DFT results

missing O atom with 2 H atoms added, near the boundary of amorphous SiO2 on amorphous InGaZnO4, 2.2 Å into the a-InGaZnO4 from interface 1 by HSE06 (remark: one site in one model; the passivant doesn't stay bonded at the defect; includes a wider rearrangement of the stack; an unsure charge correction; not checked against measurements) => E_bind (>0 if bound) with respect to 2 separate H_i at 6.0 Å inside a-InGaZnO4, EF at the a-InGaZnO4 conduction-band minimum 0.26 eV
orthorhombic HfO2 in Pca21, H on the O site (H_O), Wyckoff 4a site, coordinated by 4 Hf and 3 O, mean neighbour distance 2.33 Å by HSE06 (remark: this charge state isn't settled) => nearest-neighbor H-Hf distance (charge state -3) 1.97 Å, hydrogen displacement from the lattice site in the -3 charge state 1.51 Å
cubic Fe in Im-3m, migration of the H interstitial, ferromagnetic state, H2 pressure of 1 bar, dilute-solution approximation, ignoring quantum tunneling and compound formation by PBEsol + harmonic transition-state theory on rescaled RPBE geometries and vibrations (remark: the same calculation in RPBE missed its lab check on activation energies; rough, as the barrier is comparable to kT) => common logarithm of the permeability coefficient in atoms per metre per second at 100 °C 15.7, common logarithm of the permeability coefficient in atoms per metre per second at 400 °C 17.3, common logarithm of the permeability coefficient in atoms per metre per second at 800 °C 18.1
amorphous In-Ga-Zn oxide (In:Ga:Zn = 5:1:3), O atom (bonded to 2 In and 2 Zn at 1.95 to 2.35 Å), defect-free, quenched sample 4 by LAK on r2SCAN geometries (remark: such values missed their lab check; a learned potential made the glass) => oxygen-17 quadrupolar coupling C_Q 2.06 MHz
process BBr2(g) + e⁻ → BBr(g) + Br⁺(g) + 2e⁻ by CCSD(T)//ωB97X-D3(BJ) (remark: not checked against measurements) => thermodynamic energy threshold E_thr at 0 K 14.30 eV
aqueous cleavage of the B-O bond of B(OH)2-OSi(OH)3 (a cluster model of borosilicate glass) by HF with H3PO4, associative mechanism, 3 additional explicit waters, preformed etchant complex at 1 mol/L by ωB97M-V/SMD//B3LYP-D4 (remark: this method missed its lab check) => Gibbs free energy of activation ΔG‡ at 25 °C for the greatest climb from the reactants or any previously reached minimum 50.3 kJ mol⁻¹, log10 of the Eyring rate constant per bond (s⁻¹) at 25 °C and 1 M preassociated etchant 4.0
one HF molecule on free-standing pristine monolayer 1H-MoS2 by r2SCAN+rVV10 (remark: r2SCAN+rVV10 missed its lab check on the few such cases measured) => physisorption energy (negative if bound) -0.163 eV
amorphous form of InGaZnO4, O atom (bonded to 3 In and 1 Ga; 3.80 Å from the defect) at interstitial H (charge -1; as a hydroxyl; nearest metals Zn at 2.4 Å, Zn at 2.5 Å, In at 2.6 Å, Zn at 3.0 Å and Ga at 3.4 Å) by r2SCAN (remark: not checked against measurements; a learned potential made the glass; metals trap two of the electrons, and in HSE06 such forms are almost never as stable as charge +1; without the cell's charged background, about 0.2 eV higher per unit of positive charge; with the core hole its sign may differ) => O 1s binding energy shift in the initial-state approximation, relative to the O mean in the pristine film -0.09 eV, initial-state chemical shift of the O 1s XPS binding energy from the same atom's defect-free value -0.10 eV
Hhfac adsorbed on Ir(211), Hhfac: hexafluoroacetylacetone (enol) by rev-vdW-DF2 (remark: this method missed its lab check) => adsorption energy, with more negative values meaning stronger binding -2.42 eV, energy of formation from H2O(g), CH4(g), HF(g) and H2(g) 7.33 eV
ZrCp(NMe2)3 adsorbed on bare C54-TiSi2(001), coverage 0.64 per nm², reacted: split into ZrC9H17N2 (on Si and Ti) and C2H6N (on Ti), 1 Zr-N bond opened by r2SCAN+rVV10 (remark: not checked against measurements; the thin slab distorts; the surface is metastable, as it has a lower form; other products may be lower) => energy of reactive adsorption from the gas phase, negative for exothermic adsorption -2.72 eV
α-phase Al2O3(0001) surface after hydroxylation, with an areal density of bridging OH of 15.3 nm⁻², reaction O-H* + O-WCl4* → (O)2WCl3* + HCl (later ligand exchange; following O-H* + WCl5 → O-WCl4* + HCl; the grafted W is bonded to one O of the surface), 1.37 nm² supercell by r2SCAN+rVV10 (remark: this method missed its lab check on barriers) => Ea 0.59 eV, reverse activation barrier measured from the adsorbed final state 0.51 eV
RuO2(110)-supported Co_6 cluster (bare support) by PBEsol (remark: the slab's magnetism may be an artefact; the same calculation in r2SCAN+rVV10 missed its lab check; reactions weren't searched for, so a lower one may exist) => energy of the surface-bond-breaking configuration relative to the lowest-energy intact configuration -0.03 eV
C2H6* -> C2H5* + H* on δ-Ni2Si(100) with Ni termination, in the b < a < c setting by rev-vdW-DF2 (remark: this method missed its lab check) => Ea from the adsorbed reactant 0.79 eV, ETS relative to the gas-phase reactant 0.41 eV
single Cl-for-Ta substitution 3.3 Å deep in the N-terminated ε-TaN(10-11) slab by r2SCAN+rVV10 on rescaled rev-vdW-DF2 geometries (remark: the same calculation in rev-vdW-DF2 missed its lab check on pure metals) => substitutional formation energy E_f (μ_Cl from gaseous HCl minus 1/2 H2, μ_Ta from bulk solid Ta) 6.63 eV
the reaction Si(CH3)3(OC(CF3)(CHC(CF3)(O)))* → hfac* + Si(CH3)3* on Ru(0001), hfac: hexafluoroacetylacetonate by harmonic transition-state theory on rev-vdW-DF2 (remark: this method missed its lab check on barriers) => log10 of the forward rate constant in s⁻¹ at 200 °C 2.5, log10 of the forward rate constant in s⁻¹ at 300 °C 4.1, log10 of the forward rate constant in s⁻¹ at 400 °C 5.3, log10 of the reverse reaction rate per site in s⁻¹ at unit coverages and 300 °C 3.7, log10 γ at 300 °C, γ = reaction probability per gas-surface collision 0.0
interstitial O in non-crystalline Ga-Zn oxide of metal ratio Ga:Zn = 1:5, site whose relaxed q = 0 state is a peroxy group, bonds in Å: first O to Ga 1.94, Zn 2.05 and Zn 2.23, second O to Zn 1.97 and 2.14 by DD-PBE0 (remark: a learned potential made the glass; not checked against measurements, and a related check on crystals missed; a single hole may be bound too weakly; one site in one model; a lower form of another sort isn't counted) => (1-/0) thermodynamic transition level below the conduction band edge 1.25 eV, (2-/1-) thermodynamic transition level below the conduction band edge 1.87 eV, (1-/0) thermodynamic transition level above the valence band edge 2.34 eV, (2-/1-) thermodynamic transition level above the valence band edge 1.72 eV
gas-phase reaction AuCl(PEt3) → AuCl + PEt3 by CCSD(T)//PBE0-D3(BJ) => reaction enthalpy for bond cleavage at 298 K 305.2 kJ mol⁻¹
GaN (space group P63mc) with 2.08% Cd occupancy of the Ga sites (9.2×10²⁰ Cd atoms per cm³), neutral dopants in a periodic supercell, undoped r2SCAN lattice parameters, without SOC by LAK on r2SCAN geometries (remark: not checked against measurements) => depth of EF below the valence-band edge for rigid undoped-host bands with the same hole count 0.133 eV, N(EF) of the undoped host with rigid bands at the same hole concentration 1.1e+22 per eV per cm³
β-Si3N4, Au on the Si site (Au_Si), charge 0, spin 1/2, about C1 symmetry, nucleus: Si with 4 N at 1.69 to 1.74 Å, 1.69 Å from the atom with the most spin, the lower in isotropic coupling's size of 2 such by HSE06 (remark: the ground state is unsure) => local spin population from Voronoi analysis 0.010 electrons, site-projected net spin of s character (PAW sphere) -0.001 electrons, d-projected spin magnetization within the atom's PAW sphere 0.008 electrons
an isolated pair of neutral Mn and Cs atoms, lowest electronic state found, classical scattering by the repulsive part of the potential, by centre-of-mass energy by scalar-relativistic r2SCAN (remark: not checked against measurements) => momentum-transfer cross section at 100 eV 4.51 Å², momentum-transfer cross section at 300 eV 2.80 Å², momentum-transfer cross section at 1000 eV 1.51 Å², momentum-transfer cross section at 3000 eV 0.792 Å²
Al + Se system (two neutral atoms in free space), lowest electronic state found, head-on collision, vs. center-of-mass energy by scalar-relativistic LDA (remark: not checked against measurements) => apsis of the collision at 3000 eV 0.3168 Å
transition state in the aqueous oxidation of the Ge-Ge bond of Ge(GeH3)2(OH)-GeH3 (a cluster model of germanium) by HO2⁻, 3 further explicit waters, etchant at 1 mol/L, one-step oxidation; at this point: 2 Ge-O bonds form, Ge-Ge breaks, O-O breaks and H transfer by B3LYP-D4/C-PCM => Ge–Ge(leaving group) distance 2.643 Å, absolute value of the imaginary frequency 483 cm⁻¹, length of the forming Ge–O bond 1.920 Å, bond angle between the attacking and departing groups 65 °
the transition state of the gas-phase ligand exchange MoF6 + Al(N(CH3)2)3 → Mo(N(CH3)2)F5 + Al(N(CH3)2)2F, singlet path, step 1 of 2 by ωB97X-D3(BJ) => absolute value of the imaginary frequency 133 cm⁻¹, net charge of the first reactant fragment from Hirshfeld population analysis 0.11 e
ZnO, pair made of the H interstitial and a Zn-site vacancy (H_i–V_Zn), charge -1, atom: O with 3 Zn at 1.90 Å, 2.1 Å from the defect by r2SCAN ΔSCF (remark: such values missed their lab check) => EB(O 1s) − EB(O 1s, perfect crystal) -1.40 eV, initial-state term of ΔEB(O 1s) (defective minus perfect crystal) -1.41 eV, screening contribution to the O 1s binding-energy shift with respect to the pristine crystal 0.01 eV
SiO2(101) (α-cristobalite, single SiOH: 4.9 nm⁻²), C atom (in C2H4O; bonded to H, O and C, and to O of the surface) of reacted MeCHO (turned into C2H5O2 (with OH from the slab, on Si)), surface coverage 0.61 nm⁻² by r2SCAN+rVV10 (remark: other products may be lower) => r(C-H) 1.10 Å, r(C-O) 1.42 Å, length of the C–C bond 1.51 Å, adsorbate–substrate bond distance d(C–O) 1.41 Å, height along the surface normal, measured from the adsorbate-free slab's topmost heavy atom 0.9 Å
an O vacancy near the interface of monoclinic HfO2(001) on amorphous SiO2, 0.2 Å into the monoclinic HfO2 from interface 1, at a site bonded to 2 Hf + 1 Si by HSE06 (remark: one site in one model) => net spin moment of the cell at charge -1 1 Bohr magnetons, shortest interatomic distance across the vacant site, Si-Hf, for charge state q = -1 2.90 Å, maximum Hirshfeld spin moment on a single atom (Hf), charge state -1 0.33 Bohr magnetons
H-covered Si(001)-2×1, reaction SiCl4(g) + H* → SiCl3* + HCl(g) (exchange with a surface group; the two bonds swap partners) at a surface Ge atom next to Si, 2.36 nm² supercell by HSE06-D3(BJ)//r2SCAN+rVV10 (remark: not checked against measurements) => pre-reaction adsorption energy, negative when bound -0.44 eV, overall reaction energy, from separated reactants to separated products 0.03 eV
SiCl4 on 1 ML H-capped Si(110) (one H atop each top Si), undissociated, 0.80 molecules/nm² by r2SCAN+rVV10 => net atoms-in-molecules (Bader) charge on the adsorbate -0.01 e, vacuum-level change caused by the adsorbate -0.03 eV
the gas-phase reaction BH2(OiPr) → BH(OiPr) + H by PBE0-D3(BJ) => B-H bond distance to the departing ligand in the reactant complex 1.203 Å, summed Wiberg-Mayer bond order to the departing ligand 0.97, relaxed force constant of the bond that breaks 355 N/m, net Bader charge on the leaving group in the reactant -0.64 e, vertical bond dissociation energy, electronic energy only 441 kJ mol⁻¹
ZnSe, As on the Zn site (As_Zn) by HSE06 => lower end of the stable charge-state range -1 e
aqueous-phase Si–O bond scission by H3PO4 + H3O⁺ in the SiO2 model cluster Si(OSiH3)2(OH)-OSiH3, 3 additional explicit water molecules, 1 M preassociated etchant, alternative associative pathway, not the lowest path found by PBE0-D3(BJ)/SMD//B3LYP-D4 (remark: this method missed its lab check) => Gibbs free energy of activation ΔG‡ at 25 °C for the greatest climb from the reactants or any previously reached minimum 69.2 kJ mol⁻¹
single Mo atom on freestanding 1T-TiS2 monolayer with one S vacancy in the top S layer, adsorption site on approach from below by r2SCAN+rVV10 (remark: this method missed its lab check) => Δz from the sheet mid-plane (positive upward) -1.85 Å